[r2SCAN+rVV10] BiHgSr2P [P21/m]: distance between the nearest mercury and phosphorus atoms = 2.45 Å, distance between the nearest mercury and bismuth atoms = 2.88 Å, distance between the nearest strontium and phosphorus atoms = 2.93 Å
[r2SCAN+rVV10] C10H12F6O6 [P21/c]: atomic volume = 9.0 Å³/atom